First-principles data

orthorhombic WMoSiN in Pmm2, orthorhombic / PET-MAD-S 1.6 (machine-learned potential) / shear modulus (Hill average) 118.4 GPa / Young's modulus (Hill average) 306.7 GPa / Poisson's ratio (Hill average) 0.296 / longitudinal speed of sound in a polycrystal 6.243 km/s / transverse speed of sound in a polycrystal 3.362 km/s / elastic Debye temperature 478.2 K
orthorhombic MgZn2Se3 in Imm2, orthorhombic / GGA-PBE (remark: doubtful: it includes the strain energy of another functional's geometry) / energy of formation -0.88 eV/atom